r2SCAN predicts that orthorhombic Sc11Ni4Zn9 (space group Cmmm) has a density of electronic states at εF of 0.60 per eV per atom.